r²SCAN run on rocksalt tin monotelluride, sulfur substitutional on tellurium (S_Te), 1/16 substitution (remark: doubtful: the cells may differ in a second way, such as a distortion that only some of them made, so their differences needn't come from the stated change) finished: cell length a = 6.387 Å, mean distance between the dopant and its 6 nearest neighbours = 3.130 Å, lattice volume change on a per-atom basis = 0.703 %
HSE run on Al2MgGeN4 (Pm, no. 6), sulfur substitutional on nitrogen (S_N) (next to 1 Al, 1 Ge and 2 Mg), 1/16 substitution finished: ΔE_sub = 2.76 eV
HSE run on AuPdV (C2/c, no. 15) finished: DOS within ~0.4 eV of EF = 0.482 states/eV per atom
HISS+SOC run on K6O2Se(11-20) surface (P-31m, no. 162), thickness t = 10.3 Å finished: IP = 2.96 eV
EV93 run on AlGa3P2As2 (P-4m2, no. 115), germanium substitutional on arsenic (Ge_As), 1/8 substitution (remark: doubtful) finished: M_tot per cell = 0.272 μ_B, largest local magnetic moment (spin contribution) = 0.061 μ_B
LDA run on RuCo3Ge3Si (R3), neutral Ru-on-Ge antisite, 32-atom cell, from the pure elements (remark: doubtful: it includes the strain energy of another functional's geometry) finished: ΔEf = 1.64 eV
PBEsol+DMFT run on NbYSi (I4/mmm, no. 139) finished: largest screened d-shell local moment in the paramagnetic phase = 0.126 μ_B, maximum instantaneous local moment of a d shell = 1.731 μ_B, quasi-particle mass in units of the bare band mass = 1.041
GGA-PBEsol run on Al5Co2Ta (I4/mmm, no. 139) finished: DOS within ~0.4 eV of EF = 0.321 states/eV per atom